DFT results

At the r²SCAN+rVV10 level, LaCeCu2Bi2Sb2 (P4mm, No. 99) shows a plasma energy of 3.80 eV, a Fermi-surface rms average of v_F of 5.98 ×10⁵ m/s, a λ × ρ_0 of 24.6 ×10⁻¹⁶ Ω m², a minimum plasma frequency of 1.77 eV, an ω_p,max of 4.48 eV and a ρλ product along the best axis of 19.0 ×10⁻¹⁶ Ω m².

According to DFT (r2SCAN), lithium cerium germanide (LiCeGe2) (Pnma, No. 62) has a plasma energy of 1.73 eV, a Fermi-surface rms average of v_F of 3.03 ×10⁵ m/s, a λ × ρ_0 of 53.3 ×10⁻¹⁶ Ω m², a minimum plasma frequency of 1.33 eV, an ω_p,max of 2.30 eV and a ρλ product along the best axis of 32.4 ×10⁻¹⁶ Ω m².

At the DFT (r2SCAN) level, ordered Hf0.5Zr0.5Ru (Fm-3m, No. 225) shows a plasma energy of 4.06 eV, a Fermi-surface rms average of v_F of 7.32 ×10⁵ m/s and a λ × ρ_0 of 22.7 ×10⁻¹⁶ Ω m².

At the DFT (r2SCAN) level, HfAuZn2 intermetallic (Cmcm, No. 63) shows a plasma energy of 4.12 eV, a Fermi-surface rms average of v_F of 5.36 ×10⁵ m/s, a λ × ρ_0 of 17.0 ×10⁻¹⁶ Ω m², a minimum plasma frequency of 3.24 eV, an ω_p,max of 4.95 eV and a ρλ product along the best axis of 12.2 ×10⁻¹⁶ Ω m².

At the DFT (r2SCAN) level, strontium copper silicide (Sr2Cu2Si) (C2/c, No. 15) shows a plasma energy of 1.88 eV, a Fermi-surface rms average of v_F of 3.79 ×10⁵ m/s, a λ × ρ_0 of 57.6 ×10⁻¹⁶ Ω m², a minimum plasma frequency of 1.38 eV, an ω_p,max of 2.47 eV and a ρλ product along the best axis of 36.4 ×10⁻¹⁶ Ω m².

At the DFT (r2SCAN) level, BaCaAgAu intermetallic (Amm2, No. 38) shows a plasma energy of 3.84 eV, a Fermi-surface rms average of v_F of 5.10 ×10⁵ m/s, a λ × ρ_0 of 18.5 ×10⁻¹⁶ Ω m², a minimum plasma frequency of 2.94 eV, an ω_p,max of 4.45 eV and a ρλ product along the best axis of 15.2 ×10⁻¹⁶ Ω m².

At the DFT (r2SCAN) level, Pd5Zn2In intermetallic (I4/mmm, No. 139) shows a plasma energy of 5.30 eV, a Fermi-surface rms average of v_F of 7.49 ×10⁵ m/s, a λ × ρ_0 of 13.5 ×10⁻¹⁶ Ω m², a minimum plasma frequency of 5.11 eV, an ω_p,max of 5.67 eV and a ρλ product along the best axis of 11.4 ×10⁻¹⁶ Ω m².

According to DFT (r2SCAN), copper gold antimonide (Cu4AuSb) (F-43m, No. 216) has a plasma energy of 5.58 eV, a Fermi-surface rms average of v_F of 9.28 ×10⁵ m/s and a λ × ρ_0 of 15.6 ×10⁻¹⁶ Ω m².

At the r²SCAN+rVV10 level, gold indium sulfide (AuIn4S3) (Pmmn, No. 59) shows a plasma energy of 2.47 eV, a Fermi-surface rms average of v_F of 5.23 ×10⁵ m/s, a λ × ρ_0 of 44.1 ×10⁻¹⁶ Ω m², a minimum plasma frequency of 1.01 eV, an ω_p,max of 3.28 eV and a ρλ product along the best axis of 24.1 ×10⁻¹⁶ Ω m².

According to DFT (r2SCAN), Ni2CuZn intermetallic (I4/mmm, No. 139) has a plasma energy of 6.04 eV, a Fermi-surface rms average of v_F of 5.39 ×10⁵ m/s, a λ × ρ_0 of 7.77 ×10⁻¹⁶ Ω m², a minimum plasma frequency of 5.63 eV, an ω_p,max of 6.80 eV and a ρλ product along the best axis of 6.57 ×10⁻¹⁶ Ω m².

According to DFT (r2SCAN), barium nickel arsenide (BaNi2As4) (Fddd, No. 70) has a plasma energy of 2.54 eV, a Fermi-surface rms average of v_F of 3.43 ×10⁵ m/s, a λ × ρ_0 of 28.4 ×10⁻¹⁶ Ω m², a minimum plasma frequency of 2.32 eV, an ω_p,max of 2.73 eV and a ρλ product along the best axis of 24.1 ×10⁻¹⁶ Ω m².

According to DFT (r2SCAN), CaTiAs2 (R-3m) has a plasma energy of 2.59 eV, a Fermi-surface rms average of v_F of 5.24 ×10⁵ m/s, a λ × ρ_0 of 39.5 ×10⁻¹⁶ Ω m², a minimum plasma frequency of 2.16 eV, an ω_p,max of 2.78 eV and a ρλ product along the best axis of 34.8 ×10⁻¹⁶ Ω m².

At the DFT (r2SCAN) level, lanthanum nickel gallium antimonide (LaNi2GaSb) (P4/nmm, No. 129) shows a plasma energy of 3.87 eV, a Fermi-surface rms average of v_F of 4.54 ×10⁵ m/s, a λ × ρ_0 of 15.3 ×10⁻¹⁶ Ω m², a minimum plasma frequency of 2.97 eV, an ω_p,max of 4.25 eV and a ρλ product along the best axis of 12.6 ×10⁻¹⁶ Ω m².

At the DFT (r2SCAN) level, Fe4Pd5Au (P4/mmm) shows a plasma energy of 6.42 eV, a Fermi-surface rms average of v_F of 5.88 ×10⁵ m/s, a λ × ρ_0 of 8.87 ×10⁻¹⁶ Ω m², a minimum plasma frequency of 6.05 eV, an ω_p,max of 6.59 eV and a ρλ product along the best axis of 7.38 ×10⁻¹⁶ Ω m².

At the DFT (r2SCAN) level, CeCr2B6 (Immm) shows a plasma energy of 2.81 eV, a Fermi-surface rms average of v_F of 2.96 ×10⁵ m/s, a λ × ρ_0 of 20.4 ×10⁻¹⁶ Ω m², a minimum plasma frequency of 2.59 eV, an ω_p,max of 3.19 eV and a ρλ product along the best axis of 16.5 ×10⁻¹⁶ Ω m².

According to r²SCAN+rVV10, thorium protactinium selenide (Th3PaSe4) (I4/mmm, No. 139) has a plasma energy of 3.52 eV, a Fermi-surface rms average of v_F of 3.75 ×10⁵ m/s, a λ × ρ_0 of 16.4 ×10⁻¹⁶ Ω m², a minimum plasma frequency of 3.36 eV, an ω_p,max of 3.82 eV and a ρλ product along the best axis of 15.7 ×10⁻¹⁶ Ω m².

According to DFT (r2SCAN), bismuth palladium selenide (BiPdSe) (P3m1, No. 156) has a plasma energy of 5.44 eV, a Fermi-surface rms average of v_F of 8.03 ×10⁵ m/s, a λ × ρ_0 of 14.2 ×10⁻¹⁶ Ω m², a minimum plasma frequency of 4.59 eV, an ω_p,max of 5.81 eV and a ρλ product along the best axis of 12.5 ×10⁻¹⁶ Ω m².

According to r²SCAN+rVV10, AgSe6Br2 (P-1) has a plasma energy of 0.33 eV, a Fermi-surface rms average of v_F of 1.23 ×10⁵ m/s, a λ × ρ_0 of 635 ×10⁻¹⁶ Ω m², a minimum plasma frequency of 0.17 eV, an ω_p,max of 0.45 eV and a ρλ product along the best axis of 379 ×10⁻¹⁶ Ω m².

At the DFT (r2SCAN) level, Mg8Ni2Ir intermetallic (C2/m, No. 12) shows a plasma energy of 4.52 eV, a Fermi-surface rms average of v_F of 6.10 ×10⁵ m/s, a λ × ρ_0 of 15.4 ×10⁻¹⁶ Ω m², a minimum plasma frequency of 3.95 eV, an ω_p,max of 4.79 eV and a ρλ product along the best axis of 13.7 ×10⁻¹⁶ Ω m².

According to DFT (r2SCAN), Ca6MgGa2 intermetallic (Immm, No. 71) has a plasma energy of 1.79 eV, a Fermi-surface rms average of v_F of 2.70 ×10⁵ m/s, a λ × ρ_0 of 45.0 ×10⁻¹⁶ Ω m², a minimum plasma frequency of 1.69 eV, an ω_p,max of 1.91 eV and a ρλ product along the best axis of 43.1 ×10⁻¹⁶ Ω m².

At the DFT (r2SCAN) level, Ti12PdZn3 intermetallic (P4/mmm, No. 123) shows a plasma energy of 1.66 eV, a Fermi-surface rms average of v_F of 1.43 ×10⁵ m/s, a λ × ρ_0 of 28.7 ×10⁻¹⁶ Ω m², a minimum plasma frequency of 1.35 eV, an ω_p,max of 1.80 eV and a ρλ product along the best axis of 24.8 ×10⁻¹⁶ Ω m².

According to DFT (r2SCAN), ZrCuZn2 intermetallic (F-43m, No. 216) has a plasma energy of 5.39 eV, a Fermi-surface rms average of v_F of 7.28 ×10⁵ m/s and a λ × ρ_0 of 12.4 ×10⁻¹⁶ Ω m².

According to DFT (r2SCAN), Th2Co (C2/m) has a plasma energy of 4.42 eV, a Fermi-surface rms average of v_F of 4.45 ×10⁵ m/s, a λ × ρ_0 of 12.2 ×10⁻¹⁶ Ω m², a minimum plasma frequency of 3.20 eV, an ω_p,max of 5.15 eV and a ρλ product along the best axis of 8.81 ×10⁻¹⁶ Ω m².

According to DFT (r2SCAN), MgAg14Au intermetallic (Amm2, No. 38) has a plasma energy of 7.33 eV, a Fermi-surface rms average of v_F of 11.7 ×10⁵ m/s, a λ × ρ_0 of 11.4 ×10⁻¹⁶ Ω m², a minimum plasma frequency of 6.73 eV, an ω_p,max of 7.68 eV and a ρλ product along the best axis of 10.5 ×10⁻¹⁶ Ω m².